Calculated properties

Ta-Ru compound Ta5Ru (P4/mmm, no. 123) by r2SCAN meta-GGA → mean density of states in a window of roughly ±0.2 eV centred on EF 0.693 states/eV per atom
SrCa2Zn2Si2 (R-3m), (11-20) surface, 8.3 Å film by HSE06 hybrid DFT → mean density of states in a window of roughly ±0.2 eV centred on EF 0.355 states/eV per atom
Nb2CN(11-20) (P3m1, no. 156), 4.6 Å thick film by HSE06 hybrid DFT → mean density of states in a window of roughly ±0.2 eV centred on EF 0.368 states/eV per atom
Ti-Ga compound Ti3Ga (Pm-3m, no. 221), (111)-oriented surface, 11.5 Å thick film by HISS → mean density of states in a window of roughly ±0.2 eV centred on EF 0.862 states/eV per atom
La-Rh-Al-Sn compound La3RhAl3Sn2 (P-62m, no. 189), (10-10)-oriented surface, 6.4 Å thick film by HSE06 hybrid DFT → mean density of states in a window of roughly ±0.2 eV centred on EF 0.562 states/eV per atom
Rh-Pd compound Rh3Pd (P4/mmm, no. 123), (110)-oriented surface, 3.8 Å thick film by DFT (PBEsol) → mean density of states in a window of roughly ±0.2 eV centred on EF 2.367 states/eV per atom
In-Cu-Au-Sn compound InCu3Au4Sn4 (C2/m, no. 12), (100)-oriented surface, 19.9 Å thick film by rev-vdW-DF2 → mean density of states in a window of roughly ±0.2 eV centred on EF 0.335 states/eV per atom
La-Pd-Ga-Al compound LaPdGaAl (R3m, no. 160), (11-20)-oriented surface, 4.2 Å thick film by MGGAC → mean density of states in a window of roughly ±0.2 eV centred on EF 1.138 states/eV per atom
Ag-Sn compound AgSn (I4/m, no. 87), (100)-oriented surface, 15.9 Å thick film by r2SCAN+D3(BJ)-ATM → mean density of states in a window of roughly ±0.2 eV centred on EF 0.409 states/eV per atom
Pd-Au-In compound PdAu3In2 (C2/m, no. 12), (100)-oriented surface, 11.9 Å thick film by BEEF-vdW → mean density of states in a window of roughly ±0.2 eV centred on EF 0.317 states/eV per atom
Ti-Ru-Fe compound Ti4RuFe3 (P4/mmm, no. 123), (110)-oriented surface, 4.2 Å thick film by r2SCAN+rVV10 → mean density of states in a window of roughly ±0.2 eV centred on EF 1.141 states/eV per atom
zirconium oxide Zr2O (Pnnm, no. 58), (001)-oriented surface, 9.6 Å thick film by r2SCAN meta-GGA → mean density of states in a window of roughly ±0.2 eV centred on EF 0.736 states/eV per atom